DFT results

| Formula | Symmetry | Method | Bare plasma frequency ω<sub>pl</sub> [eV] | v<sub>F</sub>,rms [×10⁵ m/s] | Electrical resistivity times electron MFP [×10⁻¹⁶ Ω m²] | ω<sub>p</sub>,min [eV] | Plasma frequency along the direction where it is highest [eV] | ρλ product along the best axis [×10⁻¹⁶ Ω m²] |
|---|---|---|---|---|---|---|---|---|
| Ti<sub>5</sub>In<sub>2</sub>C<sub>3</sub> | R-3m | r2SCAN meta-GGA | 3.30 | 4.56 | 21.6 | 1.31 | 3.93 | 15.3 |